| compound | symmetry | case | method | electronic density of states near the Fermi level (within about 0.2 eV) [states/eV per atom] |
|---|---|---|---|---|
| BaMg2AuAg | I4mm | (100) surface, 8.9 Å film | HSEsol | 0.498 |